DFT results

At the r2SCAN, from the optical spectrum level, Li4Pd3 (I4/mmm, tetragonal) (wavelength: 2480, thickness: 10) shows an intraband plasma frequency of 6.71 eV.

At the r2SCAN+rVV10, from the optical spectrum level, RbSrNb2O6 (P4/mmm, tetragonal) shows an intraband plasma frequency of 3.83 eV.